crystal  system  theory  A_iso(¹³C) [MHz]  b(¹³C) (where A∥ = a + 2b) [MHz]  atomic spin population (Voronoi partitioning) [electrons]
4H-carborundum  C(Si)-Sc(Si), 4H polytype, charge 0, spin 1/2, on the hexagonal site of Si and the quasi-cubic site of Si, about Cs symmetry, nucleus: C with 1 C at 1.41 Å, 2 Si at 1.91 Å and 1 Sc at 2.23 Å, 3.31 Å from the atom with the most spin  PBEsol on HSE06 geometries  4.48  5.05  0.047